Simulation summary

transition-state theory on r²SCAN+rVV10 predicts that the reaction O-H* + GaMe3 → O-GaMe2* + CH4 (GaMe3 = trimethylgallium) on amorphous SiO2 with 4.1 OH per 100 Å² of surface (1.45 nm² cell, gas at 10 Pa) (remark: this method missed its lab check on sticking probabilities; one patch of a glass that a learned potential made; the slab has a lower form) has a log10 of the site-normalized net reaction rate in s⁻¹ at 150 °C, with competing channels neglected of 4.0, a log10 of the site-normalized net reaction rate in s⁻¹ at 250 °C, with competing channels neglected of 3.2, a log10 of the site-normalized net reaction rate in s⁻¹ at 350 °C, with competing channels neglected of 2.5 and a log10 of the site-normalized net reaction rate in s⁻¹ at 450 °C, with competing channels neglected of 2.1. transition-state theory on optB88-vdW//r²SCAN+rVV10 predicts that the reaction Mo(PhEt)2 → C16H19Mo* + H* (by C-H scission; Mo(PhEt)2 = bis(ethylbenzene)molybdenum) at a full inhibitor layer of ethanol (bound by EtOH → C2H5O* + ½ H2; 5.9 per nm²), less one molecule per cell, on clean (110) facet of Mo (1.54 nm² cell, gas at 10 Pa) (remark: not checked against measurements; an unconfirmed saddle; assumes that the H is carried off; the inhibitors move aside, over an unknown barrier; the reference layer relaxed to a lower form; with estimated vibrations) has a log10 of the site-normalized net reaction rate in s⁻¹ at 150 °C, with competing channels neglected of -2.9, a log10 of the site-normalized net reaction rate in s⁻¹ at 250 °C, with competing channels neglected of -2.8 and a log10 of the site-normalized net reaction rate in s⁻¹ at 350 °C, with competing channels neglected of -2.6.